DFT results

Calculations on SnGe [F-43m] (+1.5% biaxial strain in the (001) plane) with GFN1-xTB (tight binding) yield a volume per atom of 28.6 Å³ per atom. With DFT (PBEsol), we obtain for ordered Ba0.5Sr0.5HfO3 [Imm2] a volume per atom of 13.9 Å³ per atom. With r2SCAN+rVV10+SOC, we obtain for CuAu-ordered InGaP2 [P-4m2] a volume per atom of 22.7 Å³ per atom. With DFT (PBE), we obtain for nickel tin antimonide (NiSnSb) [Pbca] a volume per atom of 20.7 Å³ per atom.